First-principles data

PBE+D3 predicts that Sb₄Se₃Te₂S (Pm, #6) (remark: doubtful: it includes the strain energy of another functional's geometry) has an energy of mixing from Sb4Se3Te3 and Sb4Se3S3 in the P2/m structure of 6.295 meV/atom.